Calculated properties

the cesium potassium calcium phosphide CsKCa$_2$P$_2$ (#99) was studied in DD-RSH-CAM, where its calculated energy band gap equals 2.51 eV. Within vdW-DF2, AgO$_7$S$_2$Ta (#63) is found to have a calculated energy band gap of 2.38 eV. Within DFT-PBEsol, AgCuGeHgSe$_4$ (#40) (uniaxially strained by -2.4% along [100]) is found to have a calculated energy band gap of 0.00 eV. La3CeCu2O8 (Amm2) was studied in BEEF-vdW, where its calculated energy band gap equals 0.00 eV. Within DFT-HSE06, Nb$_8$Ru$_3$Cu$_5$ intermetallic (#99) is found to have a calculated energy band gap of 0.00 eV. Ti$_2$Mo$_2$Ru intermetallic (#139) (uniaxially strained by +1.2% along [100]) was studied in DFT-r2SCAN, where its calculated energy band gap equals 0.00 eV. Ca$_5$MgSTe$_5$ (#8) was studied in evGW0@r²SCAN, where its calculated energy band gap equals 3.16 eV. C10H6N4O4 (Fmmm) was studied in v2-sregTM, where its calculated energy band gap equals 2.04 eV. Within BLYP, D022 TaPd3 (I4/mmm) (-0.5% biaxial strain in the (110) plane) is found to have a calculated energy band gap of 0.00 eV. Within DFT-HSE06, the magnesium cadmium mercury selenide MgCd$_2$Hg$_2$Se$_5$ (#160) is found to have a calculated energy band gap of 0.85 eV. Within DFT-HSE06, ScNi2TaO6 (R3) is found to have a calculated energy band gap of 4.72 eV. Within revM06, Cd$_2$OSe (#122) (at 4 gigapascals) is found to have a calculated energy band gap of 2.39 eV. Within revTPSS, AgAs$_2$Sc$_3$Te$_2$ (#115) is found to have a calculated energy band gap of 0.96 eV. Within DFT-r2SCAN, CdZnO2 (P3m1) (-1% uniaxial strain along [1-100]) is found to have a calculated energy band gap of 0.24 eV. Within DFT-HSE06, Ba$_2$BiO$_9$ScZr$_2$ (#65) is found to have a calculated energy band gap of 3.15 eV. Within HSE06+D3, CB4Cl6O (R3m) (+4.5% shear strain between [11-20] and [0001]) is found to have a calculated energy band gap of 5.38 eV.